DFT results

Q: What does rev-vdW-DF2 give for CHCH(C)O/Ir(211)?
A: The shortest C-Ir distance (adsorbate C, surface Ir) is 1.95 Å, the shortest O-Ir distance (adsorbate O, surface Ir) is 1.97 Å, the longest intra-adsorbate C-C bond length is 1.54 Å, the adsorbate C–H bond length is 1.10 Å and the adsorbate C–O bond length is 1.41 Å.

Task: estimate the rev-vdW-DF2 result for adsorbed CNH on Al/Ir-terminated IrAl(110).
Answer: shortest C-Ir distance (adsorbate C, surface Ir) 1.88 Å, adsorbate C–N bond length 1.20 Å and adsorbate N–H bond length 1.01 Å

Task: estimate the rev-vdW-DF2 result for HCHO(ads) on IrSi(011) (b < a < c setting) with outermost Si layer.
Answer: shortest C-Ir distance (adsorbate C, surface Ir) 2.17 Å, shortest C-Si distance (adsorbate C, surface Si) 2.37 Å, shortest O-Si distance (adsorbate O, surface Si) 1.67 Å, adsorbate C–H bond length 1.10 Å and adsorbate C–O bond length 1.44 Å